Simulation summary

Si DB (back bonds: 2 Si, 1 O) + S near the HfO2/Si(001) interface, 0.5 Å below the upper HfO2/Si(001) interface (interface 1), in the Si by HISS (remark: one site in one model; a lower structure may be missing; the passivant also bonds to other atoms; the defect moves or rebonds away from this site; the same calculation in HSE06 missed its lab check) => thermodynamic charge-state transition energy (+1/-1) from the top of the silicon valence band 0.45 eV
regular Si-Si bond with added Cl near the interface of nitrided SiO2 on Si(001), d_int = 1.2 Å (in Si, from interface #1) by HISS (remark: one site in one model; a metastable level in HSE06; the defect moves or rebonds away from this site; the same calculation in HSE06 missed its lab check) => thermodynamic charge-state transition energy (+1/0) from the top of the silicon valence band 1.01 eV, thermodynamic charge-state transition energy (0/-1) from the top of the silicon valence band 0.47 eV
V_Si near the interface of HfO2/SiO2 on Si(110), in Si, 2.8 Å from interface 1 (upper Si(110) face in contact with SiO2), site coordinated by 4 Si by HSE06 (remark: one site in one model; one charge is only metastable; this method missed its lab check) => thermodynamic charge-state transition energy (-1/-2) from the top of the silicon valence band 1.17 eV, Ec − E(-1/-2), Si -0.04 eV, -1/-2 trap level above the valence band edge of amorphous SiO2 4.71 eV, trap level (-1/-2) below EC of a-SiO2 2.76 eV, -1/-2 trap level above the valence band edge of amorphous HfO2 4.03 eV, trap level (-1/-2) below EC of a-HfO2 1.53 eV
N on Si's site with added H near the interface of Si4O5N2 on Si(001), 2.1 Å into the Si from interface 1 by HISS (remark: one site in one model; one charge is only metastable; the passivant doesn't stay bonded at the defect; includes a wider rearrangement of the stack; its depth differs with its charge; the same calculation in HSE06 missed its lab check) => thermodynamic charge-state transition energy (+2/0) from the top of the silicon valence band -0.12 eV, thermodynamic charge-state transition energy (0/-2) from the top of the silicon valence band 2.39 eV
V_Si plus added H close to the interface between Si3N4 and Si(001), d_int = 1.2 Å (in Si, from interface #1) by HISS (remark: one site in one model; one charge is only metastable; the same calculation in HSE06 missed its lab check) => thermodynamic charge-state transition energy (-2/-3) from the top of the silicon valence band 2.89 eV
interstitial H near the interface of ZrO2/SiO2 on Si(001), 0.4 Å into the amorphous ZrO2 from interface 2, the first interface of SiO2 with ZrO2, bonded to 1 O at charge +1, bonded to 2 Zr at charge -1 by r²SCAN (remark: one site in one model; one charge is only metastable; the H stays a proton, with its electrons on the stack's own atoms; its depth differs with its charge; the same calculation in HSE06 missed its lab check) => thermodynamic charge-state transition energy (0/-1) from the top of the silicon valence band -0.64 eV
interstitial H atom near the interface of an Al2O3 layer on Si(001), a-Al2O3, 0.8 Å from interface 2 (bottom Si(001) face against Al2O3), 1 O neighbours for q = +1, 1 Si neighbours for q = -1 by r²SCAN (remark: one site in one model; one charge is only metastable; the defect moves or rebonds away from this site; the same calculation in HSE06 missed its lab check) => thermodynamic charge-state transition energy (+1/0) from the top of the silicon valence band 0.87 eV
O vacancy near an interface of the Hf0.5Zr0.5O2/SiO2/Si(001) stack, 0.1 Å into the amorphous SiO2 from interface 2, the first interface of SiO2 with Hf0.5Zr0.5O2, at a site bonded to 1 Hf + 1 Si + 1 Zr by r²SCAN (remark: one site in one model; the same calculation in HSE06 missed its lab check) => thermodynamic charge-state transition energy (+1/0) from the top of the silicon valence band 0.74 eV